First-principles data

HSE12s gives a neutral O vacancy defect (5-fold site) in SrTcO3 (Imma) (supercell of 30 atoms) a mean density of states in a window of roughly ±0.4 eV centred on EF of 0.322 states/eV per atom. r2SCAN gives a substitutional Mg impurity at the Pd site in PdAl (P213) (dopant: Mg, 25%) a mean density of states in a window of roughly ±0.4 eV centred on EF of 0.246 states/eV per atom. HSE06 predicts that a substitutional Nb impurity at the Pt site in Cu3Au-type PtCu3 (1 out of 8) has a mean density of states in a window of roughly ±0.4 eV centred on EF of 0.274 states/eV per atom. r2SCAN+SOC predicts that a neutral Sc vacancy defect (11-fold site) in Sc5Pd2As (Fmmm) (supercell of 32 atoms) has a mean density of states in a window of roughly ±0.4 eV centred on EF of 0.858 states/eV per atom. r2SCAN+rVV10+SOC predicts that Zr3SSe3Te2 (P3m1) has a mean density of states in a window of roughly ±0.4 eV centred on EF of 0.215 states/eV per atom. HSE12s gives a neutral In-on-Y antisite defect (14-fold site) in Y6RhIn2 (P-62m) (supercell of 27 atoms) a mean density of states in a window of roughly ±0.4 eV centred on EF of 0.918 states/eV per atom. PBEsol gives Pt substituting for Ni (next to 2 Co, 8 Fe and 2 Ni) in Fe4CoNi3 (I4/mmm) (1 in 12) a mean density of states in a window of roughly ±0.4 eV centred on EF of 1.044 states/eV per atom, a DOS spin polarization near EF of -19.55 %, a total magnetic moment per cell of 53.68 μ_B and a max. atomic spin moment ms of 2.584 μ_B. BEEF-vdW predicts that Sc4Pt2Zn (R-3m) has a mean density of states in a window of roughly ±0.4 eV centred on EF of 0.801 states/eV per atom. mBEEF predicts that Mg2La3B (P2/m) (remark: doubtful: the average over energy may be far from the value at the Fermi level itself, and can even change the other way) has a mean density of states in a window of roughly ±0.4 eV centred on EF of 0.877 states/eV per atom. r2SCAN+rVV10 predicts that the neutral Sb self-interstitial in Ge2SbSe3 (P-1) (supercell of 36 atoms) has a mean density of states in a window of roughly ±0.4 eV centred on EF of 0.163 states/eV per atom. r2SCAN predicts that HfNbZn2 (P4/mmm) has a mean density of states in a window of roughly ±0.4 eV centred on EF of 0.570 states/eV per atom. optB88-vdW predicts that Pd12AuIn3 (P4/mmm) has a mean density of states in a window of roughly ±0.4 eV centred on EF of 0.805 states/eV per atom. LDA predicts that neutral H in an interstitial position in Ti2V8GeSi5 (P1) (supercell of 32 atoms) has a mean density of states in a window of roughly ±0.4 eV centred on EF of 0.785 states/eV per atom. r2SCAN predicts that a substitutional Mg impurity at the Zn site (next to 3 Pt and 5 Zn) in Ca3Pt4Zn7 (P-1) (1 out of 14) has a mean density of states in a window of roughly ±0.4 eV centred on EF of 0.365 states/eV per atom. LDA predicts that a substitutional Zn impurity at the Ni site in Pt5NiP (P4/mmm) (1 out of 4) has a mean density of states in a window of roughly ±0.4 eV centred on EF of 1.042 states/eV per atom and a max. atomic spin moment ms of 0.013 μ_B. r2SCAN predicts that Ti4MoC4N (R-3m) has a mean density of states in a window of roughly ±0.4 eV centred on EF of 0.322 states/eV per atom.